{"compound": "triclinic ordered TiSnTe1.5S0.5Se2", "space_group": "P1", "system": "+3.6% shear strain between [010] and [001]", "method": "r²SCAN", "strain energy per atom [meV per atom]": 1.402, "shearing stress (τ) [GPa]": 0.376}
{"compound": "AlB2-type YSi2", "system": "+2.4% uniaxial strain along [1-100]", "method": "HSE06", "remark": "doubtful", "strain energy per atom [meV per atom]": -7.233}